We ran r2SCAN meta-GGA on V2Be [I4/mcm, no. 140] and found that its volume is 11.9 Å³/atom.
When Fm-3m NdSb(100) on Fm-3m CdO(100), fit 2 is calculated with r2SCAN+rVV10 (remark: this method failed a lab check: work of separation), the work of separation is 1.10 J/m².
We ran r2SCAN+rVV10 on a film of Nb(110) on ZrO2(100) (polar orthorhombic hafnia type) and found that its spacing is 1.38 Å.
When cubic BaF2(111) on a rhombohedral KBrO3(11-20) substrate is calculated with r2SCAN+rVV10 with HSE06 band edges, the valence offset (film less substrate) is -2.10 eV and the conduction offset (film less substrate) is 1.95 eV.
We ran r2SCAN+rVV10 on P63/mmc Hf(0001) on P63mc AlN(0001)A, fit 3 and found that its shortest distance across is 2.03 Å and its interface dipole is -0.505 eV.
When a film of tetragonal HfSiS(001) on cubic BeS(110), lattice match 2 is calculated with r2SCAN+rVV10 (remark: this method failed a lab check: work of separation), the work of separation is 0.230 J/m².
We ran r2SCAN+rVV10 with HSE06 band edges on monoclinic HfO2(10-1) contacted by cubic Pt(100) (remark: this method failed a lab check: a barrier's change between two metals on one substrate) and found that its electron barrier is 3.04 eV and its hole barrier is 2.62 eV. Experimentally, Pt on HfO2 has a Schottky barrier for electrons of 3.3 eV (film, from band gap minus valence band offset, XPS) and a Schottky barrier for holes of 2.8 eV (film, valence band top relative to Pt Fermi level, XPS).
We ran r2SCAN+rVV10 with HSE06 band edges on cubic ZnSe(111)A contacted by rhombohedral Pt3Te4(0001) (remark: this method failed a lab check: a barrier's change between two metals on one substrate) and found that its electron barrier is 1.87 eV and its hole barrier is 0.476 eV.